First-principles data

## Co1 Ge4 Pt7 (Pm)
DFT (r2SCAN) results
remark: doubtful: the cell and its end members may not have kept one structure
energy of mixing from Co2Ge and Pt2Ge in the Pnma structure: 52.84 meV/atom